Computed values

At the PBEsol level, SrPtMg2Si (space group I4mm) shows a density of states within about 0.2 eV of the Fermi level of 0.429 states/eV per atom, a shear modulus (Hill average) of 28.90 GPa, a Young's modulus (Hill average) of 75.32 GPa, an elastic constant C11 of 102.6 GPa, an elastic constant C12 of 28.84 GPa and an elastic constant C13 of 52.22 GPa.
At the r2SCAN level, Hf<sub>3</sub>In intermetallic (space group Pm-3n, No. 223) (at a pressure of 6 GPa) shows a density of states within about 0.2 eV of the Fermi level of 0.769 states/eV per atom.
At the LDA level, NiCuSn intermetallic (space group I4/mmm, No. 139) (constrained to the AgCuSn lattice) shows a density of states within about 0.2 eV of the Fermi level of 0.674 states/eV per atom.
According to optB88-vdW, YTaAl<sub>4</sub> intermetallic (space group F-43m, No. 216) (constrained to the ScTaAl<sub>4</sub> lattice) has a density of states within about 0.2 eV of the Fermi level of 0.304 states/eV per atom.
At the MS-B86bl level, Ta3Cd (space group Cmmm) shows a density of states within about 0.2 eV of the Fermi level of 0.921 states/eV per atom and a mean Fermi velocity of 3.945 10⁵ m/s.
At the optB88-vdW level, HfNi<sub>3</sub> intermetallic (space group Pm-3m, No. 221) (constrained to the HfIr<sub>3</sub> lattice) (remark: doubtful: the average over energy may be far from the value at the Fermi level itself, and can even change the other way) shows a density of states within about 0.2 eV of the Fermi level of 0.842 states/eV per atom.
According to r2SCAN, LaGeS (space group P4/nmm, No. 129) has a density of states within about 0.2 eV of the Fermi level of 0.408 states/eV per atom, a Drude plasma energy (mean over directions) of 5.121 eV, a Drude plasma energy (in the basal plane) of 6.230 eV, a Drude plasma energy (along c) of 1.022 eV, a resistivity times mean free path, ρλ (mean over directions) of 17.07 10⁻¹⁶ Ω m² and a resistivity times mean free path, ρλ (in the basal plane) of 11.72 10⁻¹⁶ Ω m².
At the MS-B86bl level, Hf3SSe2Te3 (space group P3m1) (-3% biaxial strain in the (0001) plane) shows a density of states within about 0.2 eV of the Fermi level of 0.256 states/eV per atom.
At the PBEsol+D3(BJ) level, CaLa<sub>2</sub>Zn intermetallic (space group P4/mmm, No. 123) (+1.6% biaxial strain parallel to (100), zero out-of-plane strain) shows a density of states within about 0.2 eV of the Fermi level of 0.961 states/eV per atom, a mean Fermi velocity of 2.491 10⁵ m/s, an energy relative to the unstrained cell of 2.893 meV/atom and a mean in-plane stress, positive in tension of 1.070 GPa.
According to optB88-vdW, AgScZr2 (space group Pmm2) (on the lattice of MgScZr2) has a density of states within about 0.2 eV of the Fermi level of 1.403 states/eV per atom and a mean Fermi velocity of 2.105 10⁵ m/s.
According to LDA, TiAl2 (space group Cmcm) (on the lattice of MoAl2) has a density of states within about 0.2 eV of the Fermi level of 0.654 states/eV per atom.
At the rVV10 level, Re<sub>2</sub>MoS<sub>4</sub>Se<sub>2</sub> (space group P-6m2, No. 187) shows a density of states within about 0.2 eV of the Fermi level of 0.646 states/eV per atom, a spin polarisation near the Fermi level of 4.24 % and a largest spin moment on one atom of 0.103 μB.
At the HSE06 level, the titanium niobium molybdenum nitride Ti<sub>2</sub>NbMoN<sub>2</sub> (space group Imm2, No. 44) (constrained to the Ti<sub>2</sub>VMoN<sub>2</sub> lattice) shows a density of states within about 0.2 eV of the Fermi level of 0.320 states/eV per atom.
According to PBEsol, ScZrAl intermetallic (space group P4/nmm, No. 129) has a density of states within about 0.2 eV of the Fermi level of 0.783 states/eV per atom, a shear modulus (Hill average) of 46.57 GPa, a Young's modulus (Hill average) of 118.6 GPa, an elastic constant C11 of 144.6 GPa, an elastic constant C12 of 38.98 GPa and an elastic constant C13 of 74.24 GPa.
At the HSEsol level, the yttrium palladium silicide YPdSi<sub>2</sub> (space group R-3m, No. 166) (constrained to the YPdGe<sub>2</sub> lattice) shows a density of states within about 0.2 eV of the Fermi level of 0.304 states/eV per atom and a mean Fermi velocity of 7.053 10⁵ m/s.
According to r2SCAN+rVV10, TaHfW<sub>3</sub> intermetallic (space group I4mm, No. 107) has a density of states within about 0.2 eV of the Fermi level of 0.829 states/eV per atom.
At the r2SCAN level, the yttrium platinum germanide YPt<sub>3</sub>Ge (space group P4mm, No. 99) shows a density of states within about 0.2 eV of the Fermi level of 0.410 states/eV per atom, a Drude plasma energy (mean over directions) of 4.775 eV, a Drude plasma energy (in the basal plane) of 4.333 eV, a Drude plasma energy (along c) of 5.554 eV, a resistivity times mean free path, ρλ (mean over directions) of 14.52 10⁻¹⁶ Ω m² and a resistivity times mean free path, ρλ (in the basal plane) of 17.57 10⁻¹⁶ Ω m².
At the LAK level, the lanthanum ruthenium silver carbide La<sub>2</sub>RuAgC (space group P4/mmm, No. 123) shows a density of states within about 0.2 eV of the Fermi level of 0.508 states/eV per atom.
According to LDA, Y2Sc2CAs2 (space group I4/mmm) has a density of states within about 0.2 eV of the Fermi level of 0.810 states/eV per atom.
According to AM05, Zr<sub>3</sub>NiPdCuAl<sub>3</sub> (space group P-6, No. 174) has a density of states within about 0.2 eV of the Fermi level of 0.628 states/eV per atom.
At the r2SCAN+rVV10 level, NiCu<sub>3</sub> intermetallic (space group Cmmm, No. 65) shows a density of states within about 0.2 eV of the Fermi level of 0.505 states/eV per atom, a mean Fermi velocity of 4.964 10⁵ m/s, a Drude plasma energy (mean over directions) of 6.148 eV, a resistivity times mean free path, ρλ (mean over directions) of 7.945 10⁻¹⁶ Ω m² and an energy relative to the I4/mmm structure of -5.06 meV/atom.
According to SCAN+rVV10, Ru4Al3Sn (space group Pmmm) has a density of states within about 0.2 eV of the Fermi level of 0.686 states/eV per atom.
According to LDA (VWN), AgAlTe2 (space group R-3m) (on the lattice of InAlTe2) has a density of states within about 0.2 eV of the Fermi level of 0.469 states/eV per atom and a mean Fermi velocity of 4.439 10⁵ m/s.
According to r2SCAN+SOC, Sr<sub>2</sub>ZnCd<sub>3</sub>Ga<sub>2</sub>Si<sub>2</sub> (space group C2, No. 5) has a density of states within about 0.2 eV of the Fermi level of 0.229 states/eV per atom.
At the mBEEF level, alpha-Sr<sub>2</sub>VO<sub>4</sub> (space group I4/mmm, No. 139) ((100) biaxial strain, ε = +0.8%) shows a density of states within about 0.2 eV of the Fermi level of 0.278 states/eV per atom, a spin polarisation near the Fermi level of 99.75 % and a largest spin moment on one atom of 1.055 μB.
At the LDA level, orthorhombic ruthenium diboride shows a density of states within about 0.2 eV of the Fermi level of 0.218 states/eV per atom.
At the mBEEF level, Y<sub>2</sub>PtCu intermetallic (space group Fm-3m, No. 225) (constrained to the Y<sub>2</sub>PtAg lattice) shows a density of states within about 0.2 eV of the Fermi level of 0.637 states/eV per atom and a mean Fermi velocity of 5.612 10⁵ m/s.
According to r2SCAN, GaGeSb<sub>2</sub> (space group R-3m, No. 166) has a density of states within about 0.2 eV of the Fermi level of 0.479 states/eV per atom and a mean Fermi velocity of 11.32 10⁵ m/s.
At the PBEsol level, LaEr2NC2 (space group P-3m1) shows a density of states within about 0.2 eV of the Fermi level of 2.435 states/eV per atom, a spin polarisation near the Fermi level of -67.62 % and a largest spin moment on one atom of 2.819 μB.
According to optB86b-vdW, SrCaNiGa intermetallic (space group R3m, No. 160) has a density of states within about 0.2 eV of the Fermi level of 0.865 states/eV per atom and a mean Fermi velocity of 3.788 10⁵ m/s.
According to LDA, Ir2Ni (space group P-3m1) (+2% uniaxial strain along [11-20]) has a density of states within about 0.2 eV of the Fermi level of 1.332 states/eV per atom, a mean Fermi velocity of 3.858 10⁵ m/s, a largest spin moment on one atom of 0.000 μB, an energy relative to the unstrained cell of 7.572 meV/atom and a uniaxial stress, positive in tension of 9.203 GPa.
According to HSE06, YScAg<sub>4</sub> intermetallic (space group C2/m, No. 12) ((010) biaxial strain, ε = +0.5%) has a density of states within about 0.2 eV of the Fermi level of 0.338 states/eV per atom, an energy relative to the unstrained cell of 0.289 meV/atom and a mean in-plane stress, positive in tension of 0.506 GPa.